Calculated properties

Within optB88-vdW//rev-vdW-DF2, the reaction Ru(Me-amd)2(CO)2* → Ru(CH3NC(CH3)NCH2)(Me-amd)(CO)2* + H* on Ru(0001) precovered with 12.6 Si per nm² (1.59 nm² cell, Me-amd: N,N'-dimethylacetamidinate) (remark: this method puts whole depositions too far uphill; the surface itself rearranges; an adsorbed state may be short-lived; the layer rearranges into a higher form than its reference, and a lower one may exist; the layer has a lower arrangement that the search missed; the search may have missed a lower arrangement of the layer) is found to have a ΔE_rxn (species adsorbed separately) of -2.13 eV.
cleavage of nitrogen from surface-bound CH3N, with CH3 and N both staying adsorbed, on Ni2Al3(10-11) terminated by aluminum was studied in RPBE//rev-vdW-DF2, where its forward activation barrier from the adsorbed reactant equals 1.52 eV.
the SiF2N(CH3)2 adsorbate on a Si/Ti-terminated (131) slab of C54-type TiSi2 (bulk axes a < b < c) was studied in rev-vdW-DF2, where its length of the longest Si-F bond within the adsorbed species equals 1.80 Å.
An O atom (bonded to 1 Ga and 3 Zn; 2.73 Å from the defect) at an O vacancy holding two H (charge 0; as two H on metals; the missing O was bonded to 1 Ga and 3 Zn; nearest metals Zn at 2.0 Å, Ga at 2.2 Å, Zn at 2.3 Å, Zn at 2.3 Å and Ga at 3.3 Å) in amorphous gallium-zinc oxide (1:2 Ga:Zn) was studied in DFT (r2SCAN) (remark: such values missed their lab check; a learned potential made the glass), where its ¹⁷O QCC (C_Q) equals 2.42 MHz and its asymmetry η_Q of the quadrupole coupling tensor equals 0.85.
a single adsorbed tungsten atom on (111)-oriented aluminum strained 1.5% in biaxial tension was studied in transition-state theory on PBEsol (remark: not checked against measurements; the prefactor is assumed, and may be tenfold off; only a scale, as the barrier is under 3 kT), where its exchange rate per path with a surface atom at 250 °C equals 6.8e+11 s⁻¹ and its exchange rate per path with a surface atom at 400 °C equals 1.6e+12 s⁻¹.
self-trapped holes (a peroxide at charge +2) in amorphous InGaZnO4 of low density (5.53 g/cm³) (on atoms up to a few Å from an O site at the VB top, whose original bonds measured 1.95 Å to Ga and 1.97, 2.04 and 2.08 Å to Zn) was studied in HSE06 (relaxed in HSE06) (remark: a learned potential made the glass; not checked against measurements, and a related check on crystals missed; one site in one model; includes a lasting rearrangement of the glass; a lower form of another sort isn't counted), where its (2+/1+) defect level below the bottom of the conduction band equals 0.51 eV, its (2+/1+) defect level above the top of the valence band equals 1.97 eV and its (1+/0) defect level above the top of the valence band equals 0.32 eV.
Within DFT (r2SCAN), amorphous Sn_1Zn_2O_x (remark: a learned potential made the glass) is found to have an average Sn-O bond length of 2.078 Å and an average Zn-O bond length of 2.019 Å.
The recoil ejection of SiH3 from the surface of Si(110), with one H on each top Si atom, then modified (added H: 3.2 per nm²) (kick along the outward normal to the group SiH3 as a whole, which has 1 Si-Si bond to the surface and whose Si lies 0.91 Å below the highest atom, 1.25 nm² cell at 0 K) was studied in r²SCAN molecular dynamics (remark: not checked against measurements), where its estimated outward kinetic energy of the ejected SiH3 after a recoil of 4.1 eV equals 0.15 eV and its estimated outward kinetic energy of the ejected SiH3 after a recoil of 4.338 eV equals 0.47 eV.
Within DFT (r2SCAN), an Al-site vacancy neighboring Ca on the Al site in alpha-Al2O3 (charge -2, atom: Al with 6 O at 1.82 to 2.35 Å, 3.7 Å from the defect) is found to have a ground-state partial charge on aluminum from Bader analysis of 2.50 e and a change in Al Bader charge relative to the perfect crystal of -0.01 e.
Within TASK on r²SCAN geometries, InN (P63mc) with Sn on 2.78% of the In sites (8.9×10²⁰ cm⁻³) (periodic array of neutral dopants, at the undoped r2SCAN lattice, no spin-orbit coupling) (remark: not checked against measurements) is found to have an rms electron–impurity matrix element times supercell volume at momentum transfer 0.55 Å⁻¹, 1.44 eV from the band edge of 48 eV Å³.
Within G₀W₀@r²SCAN + r²SCAN relaxation energies, Re on Si's site in Si2CN4 (Aea2) (remark: spin-orbit coupling matters here, and is left out; less sure for a partly filled d or f shell; the carriers may be the host's own; a charge may not be stable; the host's gap may be too narrow; not converged with the cell's size; not checked against measurements) is found to have a (1-/2-) defect level above the top of the valence band of 5.11 eV.
SiH2CH3 adsorbed on Si-terminated tetragonal MoSi2(112) precovered with 16.9 F per nm² (1.24 nm² cell) was studied in rev-vdW-DF2 (remark: the surface itself rearranges; the layer rearranges into a higher form than its reference, and a lower one may exist; an adsorbed state may be short-lived; the layer has a lower arrangement that the search missed; may include a further rebuilding of the surface), where its q_Bader(ads) equals 0.41 e, its adsorption-induced work function change equals -0.42 eV and its harmonic ν_max of the adsorbate equals 3072 cm^-1.
A Mo atom (bonded to O and 4 Cl, and to O of the surface) of intact adsorbed MoOCl4 on hydroxylated (001) surface of anatase TiO2 with 4.7 terminal OH groups per nm² (coverage = 0.78/nm2) was studied in r²SCAN ΔSCF on r²SCAN+rVV10 geometries (remark: not checked against measurements; the real surface's full reconstruction is left out; less sure, as electrons probably drifted into a level that the hole pulls down; less sure for a transition metal in a compound), where its Mo 3d5/2 XPS peak shift on the binding-energy scale (zero at Mo bonded to O and 4 Cl in gas-phase MoOCl4) equals -1.30 eV and its final-state (screening) contribution to the Mo 3d5/2 binding-energy shift relative to Mo bonded to O and 4 Cl in gaseous MoOCl4 equals -1.21 eV.
AlN(0001), with OH on three in four of the top Al atoms and H2O on the rest, after adsorbing 4.0 HF per nm² (1.00 nm² cell) was studied in r²SCAN+rVV10 (remark: a rebuilt layer, which a real surface needn't reach; the polar slab has an unscreened field; the starting surface has a lower form), where its mean net atomic charge (Bader) before modification, surface N that gains 1 added H neighbours equals -2.49 e, its average Bader charge on surface N atoms with 1 added H, after surface modification equals -2.08 e, its average initial length of the N–Al back bonds left unbroken by the modification, for surface N atoms that bond to 1 added H equals 1.885 Å and its ⟨d(N–Al)⟩ of the intact back bonds after modification for surface N bonded to 1 of the added H atoms equals 1.884 Å.
Within HISS, interstitial H near the HfO2/In-terminated InP(001) interface (0.5 Å into the amorphous HfO2 from interface 2, the lower cation-terminated (001) face of InP against HfO2, bonded to 1 H at charge +1, bonded to 1 Hf + 1 In at charge -1, Fermi level at the VBM of InP, against H2 molecules) (remark: one site in one model; the defect moves or rebonds away from this site; not checked against measurements) is found to have a ΔE_f, charge state +1 of -1.82 eV.
InSb (F-43m) with Si on 6.25% of the In sites (9.0×10²⁰ cm⁻³) (periodic array of neutral dopants, at the undoped r2SCAN+rVV10 lattice, no spin-orbit coupling) was studied in LAK on r²SCAN geometries (remark: not checked against measurements), where its VBM energy of the doped crystal relative to the pristine VBM, after alignment at the host cores equals -0.090 eV, its remaining spectral weight at the top of the valence band equals 96 %, its Si character at the top of the valence band equals 0.5 %, its ΔE_CBM (doped minus undoped, host cores aligned) equals -0.265 eV, its retained spectral weight at the conduction band minimum (CBM) equals 91 % and its CBM weight on Si equals 4.4 %.